DFT results

transition-state theory on ωB97M-V//r2SCAN+rVV10 with a CCSD(T) cluster correction gives the etch step (*O)3Si(OH) + HF(g) + HF(g) → (*O)3SiF + HF(g) + H2O(g) (HF replacing OH, with a second HF as the proton's relay) on amorphous SiO₂ (4.1 OH/nm²) (at a site where one Si atom starts bonded to O at 1.60, O at 1.63, O at 1.64, O at 1.64 Å, 1.45 nm² cell) (remark: r2SCAN+rVV10 missed its lab check on barriers; one patch of a glass that a learned potential made; one site of one small amorphous model; the products lie above the transition state; the surface is metastable, as it has a lower form) a log10 of the rate constant (s⁻¹) from the adsorbed state at 25 °C of -3.5, a log10 of the rate constant (s⁻¹) from the adsorbed state at 250 °C of 2.8 and a log10 of the rate constant (s⁻¹) from the adsorbed state at 600 °C of 6.0.

transition-state theory on ωB97M-V//r2SCAN+rVV10 predicts that the etch step (*Ge)(*Si)SiF2 + HF(g) + H2O(g) → (*Si)SiF3 + *GeH + H2O(g) (HF breaking the Si-Ge back bond, with H2O as the proton's relay; once the site has reacted with 1 HF) on Si₀.₅Ge₀.₅(100)-(2×1) slab with every dimer atom bonded to a single H (at a site where one Si atom starts bonded to F at 1.60, F at 1.60, Si at 2.35, Ge at 2.38 Å, 1.22 nm² cell) (remark: r2SCAN+rVV10 missed its lab check on barriers; a lower path may exist; one random arrangement of the alloy) has a log10 of the rate constant (s⁻¹) from the adsorbed state at 25 °C of -9.8, a log10 of the rate constant (s⁻¹) from the adsorbed state at 250 °C of -0.9 and a log10 of the rate constant (s⁻¹) from the adsorbed state at 600 °C of 3.8.

transition-state theory on RPBE//r2SCAN+rVV10 gives the reaction Si2H5* + H* → SiH2* + SiH4(g) (elimination from an adsorbed fragment; the group's SiH3 leaves with the other site's H) at two neighbouring rebonded atoms at a step's foot (Si-Si2H5 and Si-H) on otherwise H-covered Si(001)-2×1 with rebonded SB steps (4.73 nm² cell) (remark: not checked against measurements) a log₁₀ of the first-order rate constant for barrier crossing at 400 °C, in s⁻¹ of -7.6, a log₁₀ of the first-order rate constant for barrier crossing at 600 °C, in s⁻¹ of -3.1, a log₁₀ of the first-order rate constant for barrier crossing at 800 °C, in s⁻¹ of -0.4 and a log₁₀ of the first-order rate constant for barrier crossing at 1000 °C, in s⁻¹ of 1.5.